We ran r2SCAN meta-GGA on NaCl-type thorium monosulfide and found that its r2SCAN electron-phonon resistivity at room temperature in the lowest-resistivity direction is 11.41 μΩ cm, its ρ_max/ρ_min over crystal directions in r2SCAN is 1, its r2SCAN electron-phonon resistivity at 77 K in the Ziman approximation is 2.26 μΩ cm, its temperature coefficient of resistivity (TCR) due to electron-phonon scattering at room temperature, calculated with r2SCAN is 0.35 % per K, its Drude momentum relaxation time at room temperature calculated with r²SCAN is 12.6 fs and its r2SCAN plasma frequency is 5.83 eV.
When rhombohedral Sc2TiB4H2 in R-3m is calculated with r2SCAN meta-GGA, the r2SCAN electron-phonon resistivity at room temperature in the lowest-resistivity direction is 17.36 μΩ cm, the ρ_max/ρ_min over crystal directions in r2SCAN is 1.03, the r2SCAN electron-phonon resistivity at 77 K in the Ziman approximation is 0.73 μΩ cm, the phonon-limited (1/ρ)(dρ/dT) at room temperature is 0.534 % per K, the Drude momentum relaxation time at room temperature calculated with r²SCAN is 15.0 fs and the r2SCAN plasma frequency is 4.29 eV.
When orthorhombic ordered Mg0.4Zn0.6Pt in Pmmm is calculated with r2SCAN meta-GGA, the r2SCAN electron-phonon resistivity at room temperature in the lowest-resistivity direction is 2.82 μΩ cm, the ρ_max/ρ_min over crystal directions in r2SCAN is 1.97, the r2SCAN electron-phonon resistivity at 77 K in the Ziman approximation is 0.72 μΩ cm, the temperature coefficient of resistivity (TCR) due to electron-phonon scattering at room temperature, calculated with r2SCAN is 0.352 % per K, the Drude momentum relaxation time at room temperature calculated with r²SCAN is 27.6 fs and the r2SCAN plasma frequency is 6.85 eV.
We ran r2SCAN meta-GGA on tetragonal YbBeSi in P4/nmm and found that its r2SCAN electron-phonon resistivity at room temperature in the lowest-resistivity direction is 29.52 μΩ cm, its ρ_max/ρ_min over crystal directions in r2SCAN is 1.59, its r2SCAN electron-phonon resistivity at 77 K in the Ziman approximation is 4.98 μΩ cm and its temperature coefficient of resistivity (TCR) due to electron-phonon scattering at room temperature, calculated with r2SCAN is 0.382 % per K.
When cubic Li2MgSi in Fm-3m is calculated with r2SCAN meta-GGA, the r2SCAN electron-phonon resistivity at room temperature in the lowest-resistivity direction is 23.86 μΩ cm, the ρ_max/ρ_min over crystal directions in r2SCAN is 1, the r2SCAN electron-phonon resistivity at 77 K in the Ziman approximation is 3.40 μΩ cm, the phonon-limited (1/ρ)(dρ/dT) at room temperature is 0.38 % per K, the Drude momentum relaxation time at room temperature calculated with r²SCAN is 13.0 fs and the r2SCAN plasma frequency is 3.98 eV.
We ran r2SCAN meta-GGA on cubic Y3AlBr3 in Pm-3m and found that its r2SCAN electron-phonon resistivity at room temperature in the lowest-resistivity direction is 29.34 μΩ cm, its ρ_max/ρ_min over crystal directions in r2SCAN is 1, its phonon contribution to the electrical resistivity at 77 K (Ziman formula) is 4.82 μΩ cm, its temperature coefficient of resistivity (TCR) due to electron-phonon scattering at room temperature, calculated with r2SCAN is 0.36 % per K, its Drude momentum relaxation time at room temperature calculated with r²SCAN is 21.0 fs and its r2SCAN plasma frequency is 2.82 eV.
When rock salt niobium carbide in Fm-3m is calculated with r2SCAN meta-GGA, the r2SCAN electron-phonon resistivity at room temperature in the lowest-resistivity direction is 23.32 μΩ cm, the ρ_max/ρ_min over crystal directions in r2SCAN is 1, the phonon contribution to the electrical resistivity at 77 K (Ziman formula) is 3.00 μΩ cm, the temperature coefficient of resistivity (TCR) due to electron-phonon scattering at room temperature, calculated with r2SCAN is 0.40 % per K, the Drude momentum relaxation time at room temperature calculated with r²SCAN is 3.6 fs and the r2SCAN plasma frequency is 7.66 eV.
We ran r2SCAN meta-GGA on Heusler Ni2HfAl in Fm-3m and found that its r2SCAN electron-phonon resistivity at room temperature in the lowest-resistivity direction is 36.38 μΩ cm, its ρ_max/ρ_min over crystal directions in r2SCAN is 1, its r2SCAN electron-phonon resistivity at 77 K in the Ziman approximation is 7.19 μΩ cm, its temperature coefficient of resistivity (TCR) due to electron-phonon scattering at room temperature, calculated with r2SCAN is 0.349 % per K, its Drude momentum relaxation time at room temperature calculated with r²SCAN is 5.9 fs and its r2SCAN plasma frequency is 4.76 eV.